compound & space group & system & theory & remark & result \\
\hline
Ba3InB9O18 & P63/m & holes & HSE06+SOC & - & highest power factor over relaxation time (300 K) 8.7 ×10¹⁰ W/(m K² s); highest power factor over relaxation time (600 K) 12 ×10¹⁰ W/(m K² s); highest power factor over relaxation time (900 K) 14 ×10¹⁰ W/(m K² s) \\
cubic Ba$_4$Bi$_3$NaO$_{12}$ & Im$\bar{3}$m & holes & r2SCAN+SOC & The undoped crystal's own electrons and holes change the coefficient by 10 μV/K or more up to 10¹⁸ per cm³ at 900 K, and the second set's often at heavier doping and lower temperature too. Those values hang on the gap, and on giving electrons and holes the same relaxation time. r2SCAN usually makes a gap too narrow. HSE06 gives these bands a gap of 2.13 eV & highest power factor over relaxation time (300 K) 25 ×10¹⁰ W/(m K² s); highest power factor over relaxation time (600 K) 38 ×10¹⁰ W/(m K² s); highest power factor over relaxation time (900 K) 39 ×10¹⁰ W/(m K² s) \\
CeHf7O16 & P1 & holes & HSE06+SOC & - & highest power factor over relaxation time (300 K) 8.7 ×10¹⁰ W/(m K² s); highest power factor over relaxation time (600 K) 16 ×10¹⁰ W/(m K² s); highest power factor over relaxation time (900 K) 17 ×10¹⁰ W/(m K² s) \\
PbCdO3 & Pnma & electrons & r2SCAN+SOC & The undoped crystal's own electrons and holes change the coefficient by 10 μV/K or more up to 10¹⁸ per cm³ at 300 K, up to 10¹⁹ at 600 K and up to 10¹⁹ at 900 K, and the second set's often at heavier doping and lower temperature too. Those values hang on the gap, and on giving electrons and holes the same relaxation time. r2SCAN usually makes a gap too narrow. HSE06 gives these bands a gap of 0.80 eV & highest power factor over relaxation time (with a coefficient of at least 100 microvolt per K, 900 K) 6.0 ×10¹⁰ W/(m K² s) \\
cubic Ag$_3$CrFO$_4$ & P$\bar{4}$3m & holes & r2SCAN+SOC & The undoped crystal's own electrons and holes change the coefficient by 10 μV/K or more up to 10¹⁸ per cm³ at 900 K, and the second set's often at heavier doping and lower temperature too. Those values hang on the gap, and on giving electrons and holes the same relaxation time. r2SCAN usually makes a gap too narrow. HSE06 gives these bands a gap of 2.45 eV & highest power factor over relaxation time (300 K) 15 ×10¹⁰ W/(m K² s); highest power factor over relaxation time (600 K) 32 ×10¹⁰ W/(m K² s); highest power factor over relaxation time (900 K) 42 ×10¹⁰ W/(m K² s) \\
hexagonal Nb$_2$O$_9$Sr$_4$ & P6$_3$/m & electrons & r2SCAN+SOC & - & highest power factor over relaxation time (300 K) 5.5 ×10¹⁰ W/(m K² s); highest power factor over relaxation time (600 K) 7.8 ×10¹⁰ W/(m K² s); highest power factor over relaxation time (900 K) 7.5 ×10¹⁰ W/(m K² s) \\
y-O$_7$Si$_2$Y$_2$ & - & holes & HSE06+SOC & - & highest power factor over relaxation time (300 K) 7.3 ×10¹⁰ W/(m K² s); highest power factor over relaxation time (600 K) 12 ×10¹⁰ W/(m K² s); highest power factor over relaxation time (900 K) 14 ×10¹⁰ W/(m K² s) \\
tetragonal NiRuSn$_2$Ta$_2$ & I$\bar{4}$2d & holes & HSE06+SOC & - & highest power factor over relaxation time (with a coefficient of at least 100 microvolt per K, 300 K) 14 ×10¹⁰ W/(m K² s) \\
hexagonal H$_3$LaO$_3$ & P6$_3$/m & holes & HSE06+SOC & - & highest power factor over relaxation time (300 K) 4.8 ×10¹⁰ W/(m K² s); highest power factor over relaxation time (600 K) 13 ×10¹⁰ W/(m K² s); highest power factor over relaxation time (900 K) 21 ×10¹⁰ W/(m K² s) \\
monoclinic S$_4$ScTa & P2/m & electrons & HSE06+SOC & - & highest power factor over relaxation time (300 K) 25 ×10¹⁰ W/(m K² s); highest power factor over relaxation time (600 K) 50 ×10¹⁰ W/(m K² s); highest power factor over relaxation time (900 K) 64 ×10¹⁰ W/(m K² s) \\
defect-spinel Al$_2$S$_3$ & - & electrons & HSE06+SOC & - & highest power factor over relaxation time (300 K) 6.5 ×10¹⁰ W/(m K² s); highest power factor over relaxation time (600 K) 20 ×10¹⁰ W/(m K² s); highest power factor over relaxation time (900 K) 35 ×10¹⁰ W/(m K² s) \\
orthorhombic K$_2$O$_3$Zr & Pnma & holes & r2SCAN+SOC & - & highest power factor over relaxation time (300 K) 9.2 ×10¹⁰ W/(m K² s); highest power factor over relaxation time (600 K) 15 ×10¹⁰ W/(m K² s); highest power factor over relaxation time (900 K) 17 ×10¹⁰ W/(m K² s) \\
orthorhombic As$_2$Ba$_5$OS & Cmc2$_1$ & holes & r2SCAN+SOC & The undoped crystal's own electrons and holes change the coefficient by 10 μV/K or more up to 10¹⁸ per cm³ at 900 K, and the second set's often at heavier doping and lower temperature too. Those values hang on the gap, and on giving electrons and holes the same relaxation time. r2SCAN usually makes a gap too narrow. HSE06 gives these bands a gap of 1.12 eV & highest power factor over relaxation time (300 K) 3.9 ×10¹⁰ W/(m K² s); highest power factor over relaxation time (600 K) 8.3 ×10¹⁰ W/(m K² s); highest power factor over relaxation time (900 K) 12 ×10¹⁰ W/(m K² s) \\
trigonal O$_6$PtTeZn & P$\bar{3}$1c & electrons & r2SCAN+SOC & - & highest power factor over relaxation time (with a coefficient of at least 100 microvolt per K, 300 K) 2.5 ×10¹⁰ W/(m K² s); highest power factor over relaxation time (with a coefficient of at least 100 microvolt per K, 600 K) 24 ×10¹⁰ W/(m K² s) \\
monoclinic PS$_2$SeZn & C2/m & electrons & r2SCAN+SOC & - & highest power factor over relaxation time (with a coefficient of at least 100 microvolt per K, 300 K) 2.5 ×10¹⁰ W/(m K² s) \\
tetragonal CuInSiTe$_4$ & I$\bar{4}$ & electrons & HSE06+SOC & - & highest power factor over relaxation time (with a coefficient of at least 100 microvolt per K, 300 K) 12 ×10¹⁰ W/(m K² s) \\
monoclinic Ge$_4$O$_9$Sn & C2 & electrons & r2SCAN+SOC & - & highest power factor over relaxation time (300 K) 16 ×10¹⁰ W/(m K² s); highest power factor over relaxation time (600 K) 34 ×10¹⁰ W/(m K² s); highest power factor over relaxation time (900 K) 39 ×10¹⁰ W/(m K² s) \\
monoclinic CuInMo$_2$O$_8$ & C2/c & holes & HSE06+SOC & - & highest power factor over relaxation time (300 K) 11 ×10¹⁰ W/(m K² s); highest power factor over relaxation time (600 K) 16 ×10¹⁰ W/(m K² s); highest power factor over relaxation time (900 K) 18 ×10¹⁰ W/(m K² s) \\
monoclinic C$_4$H$_8$BNaO$_4$ & C2/c & electrons & HSE06+SOC & - & highest power factor over relaxation time (300 K) 6.8 ×10¹⁰ W/(m K² s); highest power factor over relaxation time (600 K) 17 ×10¹⁰ W/(m K² s); highest power factor over relaxation time (900 K) 27 ×10¹⁰ W/(m K² s) \\
Ag3AsS4 & Pmn21 & holes & HSE06+SOC & - & highest power factor over relaxation time (300 K) 10 ×10¹⁰ W/(m K² s); highest power factor over relaxation time (600 K) 27 ×10¹⁰ W/(m K² s); highest power factor over relaxation time (900 K) 37 ×10¹⁰ W/(m K² s) \\
trigonal Nb$_2$O$_9$Sr$_3$Zn & P$\bar{3}$m1 & electrons & r2SCAN+SOC & - & highest power factor over relaxation time (300 K) 16 ×10¹⁰ W/(m K² s); highest power factor over relaxation time (600 K) 43 ×10¹⁰ W/(m K² s); highest power factor over relaxation time (900 K) 64 ×10¹⁰ W/(m K² s) \\
LaI3 & Cmcm & holes & HSE06+SOC & - & highest power factor over relaxation time (300 K) 4.0 ×10¹⁰ W/(m K² s); highest power factor over relaxation time (600 K) 10 ×10¹⁰ W/(m K² s); highest power factor over relaxation time (900 K) 18 ×10¹⁰ W/(m K² s) \\
tetragonal ordered ZnSn$_{0.5}$Si$_{0.5}$P$_2$ & I$\bar{4}$ & electrons & r2SCAN+SOC & - & highest power factor over relaxation time (300 K) 13 ×10¹⁰ W/(m K² s); highest power factor over relaxation time (600 K) 42 ×10¹⁰ W/(m K² s); highest power factor over relaxation time (900 K) 76 ×10¹⁰ W/(m K² s) \\
monoclinic InSTe & P2$_1$/c & holes & r2SCAN+SOC & The undoped crystal's own electrons and holes change the coefficient by 10 μV/K or more up to 10¹⁹ per cm³ at 300 K, up to 10²⁰ at 600 K and up to 10²⁰ at 900 K, and the second set's often at heavier doping and lower temperature too. Those values hang on the gap, and on giving electrons and holes the same relaxation time. r2SCAN usually makes a gap too narrow. HSE06 gives these bands a gap of 0.46 eV & highest power factor over relaxation time (300 K) 36 ×10¹⁰ W/(m K² s); highest power factor over relaxation time (600 K) 62 ×10¹⁰ W/(m K² s); highest power factor over relaxation time (900 K) 72 ×10¹⁰ W/(m K² s) \\